Calculated properties

With DFT-r2SCAN, we obtain for wurtzite LaN (space group P6₃mc) a Pugh's ductility index (B/G) of 4.23, a longitudinal speed of sound of 4.49 km s⁻¹, a shear wave velocity of 1.90 km s⁻¹, an average acoustic velocity of 2.15 km s⁻¹, a Debye temp. of 229 K and a κL,min of 0.59 W/m-K. Measurements on LaN (B1, Fm-3m) find a Debye temperature of 300 K (calorimetric, computed per mole of metal atoms only, low-temperature specific heat).
With DFT-r2SCAN, we obtain for Ni₃Rh₃Ir₂ (space group C2/m) (remark: metallic, and in good metals electrons carry most of the heat) a Pugh's ductility index (B/G) of 2.03, a longitudinal speed of sound of 5.59 km s⁻¹, a shear wave velocity of 3.04 km s⁻¹, an average acoustic velocity of 3.40 km s⁻¹, a Debye temp. of 432 K and a κL,min of 1.2 W/m-K.
Calculations on Ba₂MgAg₄Sn₃ (space group P4̄m2) with DFT-r2SCAN (remark: metallic, and in good metals electrons carry most of the heat) yield a Pugh's ductility index (B/G) of 2.43, a longitudinal speed of sound of 3.43 km s⁻¹, a shear wave velocity of 1.77 km s⁻¹, an average acoustic velocity of 1.98 km s⁻¹, a Debye temp. of 197 K and a κL,min of 0.44 W/m-K.
Calculations on CaAu₄Sn₁₂ (space group Im3̄) with DFT-r2SCAN (remark: metallic, and in good metals electrons carry most of the heat) yield a Pugh's ductility index (B/G) of 3.55, a longitudinal speed of sound of 3.35 km s⁻¹, a shear wave velocity of 1.52 km s⁻¹, an average acoustic velocity of 1.71 km s⁻¹, a Debye temp. of 171 K and a κL,min of 0.40 W/m-K.
With DFT-r2SCAN, we obtain for Gd₂Pd₂Cd (space group P4/mbm) (remark: metallic, and in good metals electrons carry most of the heat) a Pugh's ductility index (B/G) of 2.90, a longitudinal speed of sound of 3.62 km s⁻¹, a shear wave velocity of 1.76 km s⁻¹, an average acoustic velocity of 1.98 km s⁻¹, a Debye temp. of 209 K and a κL,min of 0.50 W/m-K.
Calculations on Sc₄Pt₅Ag (space group P4/mmm) with DFT-r2SCAN (remark: metallic, and in good metals electrons carry most of the heat) yield a Pugh's ductility index (B/G) of 2.84, a longitudinal speed of sound of 4.33 km s⁻¹, a shear wave velocity of 2.12 km s⁻¹, an average acoustic velocity of 2.38 km s⁻¹, a Debye temp. of 274 K and a κL,min of 0.71 W/m-K.
Calculations on La₂MgAu₃Ga₄ (space group P4̄m2) with DFT-r2SCAN (remark: metallic, and in good metals electrons carry most of the heat) yield a Pugh's ductility index (B/G) of 2.42, a longitudinal speed of sound of 3.90 km s⁻¹, a shear wave velocity of 2.01 km s⁻¹, an average acoustic velocity of 2.25 km s⁻¹, a Debye temp. of 242 K and a κL,min of 0.58 W/m-K.
With DFT-r2SCAN, we obtain for PrPd₃S₄ (space group Pm3̄n) (remark: metallic, and in good metals electrons carry most of the heat) a Pugh's ductility index (B/G) of 3.18, a longitudinal speed of sound of 4.98 km s⁻¹, a shear wave velocity of 2.34 km s⁻¹, an average acoustic velocity of 2.64 km s⁻¹, a Debye temp. of 293 K and a κL,min of 0.75 W/m-K.